Simulation summary

| compound | symmetry | system | method | remark | result |
|---|---|---|---|---|---|
| LiFeSnPbO6 | R3, rhombohedral | - | HSE06 | doubtful: the run may have ended in a false, metastable or unconverged electronic or spin state | computed band gap 0.0 eV |
| Y2Pd2Cu3 | C2/m, monoclinic | - | PET-OMat-S (machine-learned potential) | - | E_f -0.5 eV atom⁻¹ |
| FeNbGe2(1 0 0) surface | P4/nmm, tetragonal | 5.4-Å-thick slab | r2SCAN | doubtful | surface energy σ 2.0 J m⁻² |
| Rh2Sn(1 1 0) surface | Pnma, orthorhombic | 8.4-Å-thick slab | PBEsol | - | work function 4.6 eV |
| Ti4Ir3 | R-3, rhombohedral | - | r²SCAN+SOC | - | density of states N(E) averaged over approximately EF ± 0.4 eV 0.960 states/eV per atom |
| WRu2Si | - | (110)-cut slab, slab thickness of about 8 Å, surface indexed in the ordered cell | rev-vdW-DF2 | - | work function 4.9 eV |
| TaNb2Mo3(0 1 0) surface | Amm2, orthorhombic | 4.8-Å-thick slab | r2SCAN | - | surface energy σ 3.1 J m⁻² |
| ZrTi2VSi8 | Amm2, orthorhombic | neutral Si vacancy defect (Va_Si) (next to 8 Si, 2 Ti, 1 V and 1 Zr), supercell size: 36 atoms | HSE06 | - | density of states N(E) averaged over approximately EF ± 0.4 eV 0.240 states/eV per atom |